First-principles data

According to DFT (r2SCAN), triclinic Rh3CoSb4P4 [P1] has a computed band gap E_g of 0.43 eV.